First-principles data

transition-state theory on rev-vdW-DF2//r²SCAN+rVV10 gives the reaction HfCp(NMe2)3 → C11H22HfN3* + H* (by C-H scission; HfCp(NMe2)3 = (cyclopentadienyl)tris(dimethylamido)hafnium) at a full inhibitor layer of butyltrihydroxysilane (bound by Si(nBu)(OH)3 → SiC4H11O3* + ½ H2; 5.4 per nm²) on bare (110) face of tungsten (1.48 nm² cell, gas at 10 Pa) (remark: not checked against measurements; a surface atom is drawn up, over an unknown barrier; from a constrained structure, not a true saddle; its electronic state is in doubt; with estimated vibrations) a log k (base 10, k in s⁻¹) for the surface reaction from the adsorbed state at 250 °C of -86.9. transition-state theory on ωB97M-V//r²SCAN+rVV10 predicts that the reaction O-[C3H9Si]* + Hf(OtBu)4 → O-Hf(OtBu)3* + [C3H9Si]OtBu (Hf(OtBu)4 = tetrakis(tert-butoxo)hafnium) at a full inhibitor layer of (dimethylamino)trimethylsilane (bound by SiMe3(NMe2) + H* → SiC3H9* + C2H7N; 2.5 per nm²) on amorphous HfO<sub>2</sub> with 6.7 OH/nm² (1.19 nm² cell, gas at 10 Pa) (remark: not checked against measurements; crowded by its periodic images; one patch of a glass that a learned potential made; with estimated vibrations) has a log k (base 10, k in s⁻¹) for the surface reaction from the adsorbed state at 250 °C of -6.8. transition-state theory on rev-vdW-DF2//r²SCAN+rVV10 gives the reaction [C6H6N]* + HfCp2Me2 → Me* + [C6H6N]Hf(C5H5)2Me* (HfCp2Me2 = bis(cyclopentadienyl)dimethylhafnium) at a full inhibitor layer of aniline (bound by aniline → C6H6N* + ½ H2; 1.9 per nm²) on bare (0001) face of ruthenium (1.57 nm² cell, gas at 10 Pa) (remark: not checked against measurements; from a constrained structure, not a true saddle; with estimated vibrations) a log k (base 10, k in s⁻¹) for the surface reaction from the adsorbed state at 250 °C of 10.4. transition-state theory on rev-vdW-DF2//r²SCAN+rVV10 predicts that the reaction [C3H4F3S]* + Ru(tmm)(CO)3 → [C3H4F3S]Ru(tmm)(CO)2* + CO (Ru(tmm)(CO)3 = tricarbonyl(trimethylenemethane)ruthenium) at a full inhibitor layer of CF3C2H4SH (bound by CF3C2H4SH → C3H4SF3* + ½ H2; 5.6 per nm²), less one molecule per cell, on pristine TiN(100) (1.78 nm² cell, gas at 10 Pa) (remark: not checked against measurements; from a constrained structure, not a true saddle; its electronic state is in doubt; with estimated vibrations) has a log k (base 10, k in s⁻¹) for the surface reaction from the adsorbed state at 250 °C of -34.2. transition-state theory on HSE06-D3(BJ)//r²SCAN+rVV10 gives the reaction O-[C3H9Si]* + SiH2I2 → O-SiH2I* + [C3H9Si]I at a full inhibitor layer of (dimethylamino)trimethylsilane (bound by SiMe3(NMe2) + H* → SiC3H9* + C2H7N; 2.8 per nm²) on amorphous SiO<sub>2</sub> with 4.1 OH/nm² (1.45 nm² cell, gas at 10 Pa) (remark: not checked against measurements; one patch of a glass that a learned potential made; the slab has a lower form; with estimated vibrations) a log k (base 10, k in s⁻¹) for the surface reaction from the adsorbed state at 400 °C of -5.3. transition-state theory on rev-vdW-DF2//r²SCAN+rVV10 predicts that the reaction Ru(chd)(CO)3 → Ru(CO)3* + chd* (Ru(chd)(CO)3 = tricarbonyl(1,3-cyclohexadiene)ruthenium) at a full inhibitor layer of acetylacetone (enol) (bound by Hacac → C5H7O2* + ½ H2; 2.7 per nm²), less one molecule per cell, on bare (111) face of copper (1.48 nm² cell, gas at 10 Pa) (remark: not checked against measurements; a higher saddle may lie on the way; the inhibitors move aside, over an unknown barrier; with estimated vibrations) has a log k (base 10, k in s⁻¹) for the surface reaction from the adsorbed state at 250 °C of 8.3. transition-state theory on rev-vdW-DF2//r²SCAN+rVV10 gives the reaction Ge-H* + SiH3Cl → Ge-SiH3* + HCl on Si<sub>0.5</sub>Ge<sub>0.5</sub>(100)(2×1) at 1 ML H coverage (one H on each dimer atom) (1.22 nm² cell, gas at 10 Pa) (remark: this method missed its lab check on sticking probabilities; one random arrangement of the alloy; with estimated vibrations) a log k (base 10, k in s⁻¹) for the surface reaction from the adsorbed state at 250 °C of -1.7. transition-state theory on r²SCAN+rVV10 gives the reaction [C7H5O2]* + MoO2Cl2 → Cl* + [C7H5O2]MoO2Cl at a full inhibitor layer of benzoic acid (bound by PhCOOH + NH2* → C7H5O2* + NH3; 4.3 per nm²), less one molecule per cell, on amorphous Si3N4 with 4.3 NH2 and 4.3 NH per nm² (1.16 nm² cell, gas at 10 Pa) (remark: not checked against measurements; an unconfirmed saddle; its edge-sharing tetrahedra may be unusually reactive; one patch of a glass that a learned potential made; the slab has a lower form; with estimated vibrations) a log k (base 10, k in s⁻¹) for the surface reaction from the adsorbed state at 400 °C of -2.1.